Computed values

interstitial Cd in amorphous Si3N4 (charge state +2, ground-state site in each structural model, averaged over models) was studied in r2SCAN (remark: this method missed its lab check; a learned potential made the glass; the guest binds to a flaw of the glass in some cells), where its first-neighbour distance of the Cd atom equals 2.12 Å.